Computed values

- monoclinic ZrO$_{2}$ (No. 14), fluorine-nitrogen pair (F$_\text{i}$–N$_\text{O}$), charge -1, spin 1/2, on the O site with 3 Zr at a mean 2.09 Å, about C1 symmetry, nucleus: Zr with 6 O at 2.07 to 2.35 Å, 1 N at 2.13 Å and 1 F at 2.54 Å, 2.13 Å from the atom with the most spin: r²SCAN on HSE06 geometries (remark: this charge is never the stable one; the isotropic part is numerically unsure by about 3 MHz; the isotropic part lacks core polarization; in a test radical the isotropic part was over 25% off the all-electron value) isotropic ⁹¹Zr HFCC -1.32 MHz
- Hf1 O4 Zr1 (No. 7), tungsten-silicon pair (W$_\text{Hf}$–Si$_\text{Hf}$), polar orthorhombic phase, Hf and Zr in alternate (001) planes, charge -1, spin 3/2, about C1 symmetry, nucleus: Zr with 7 O at 2.05 to 2.28 Å, 3.42 Å from the atom with the most spin: r²SCAN on HSE06 geometries (remark: hardly checked against measurements for such a metal; the isotropic part is numerically unsure by about 3 MHz; the isotropic part lacks core polarization; in a test radical the isotropic part was over 25% off the all-electron value) isotropic ⁹¹Zr HFCC -3.69 MHz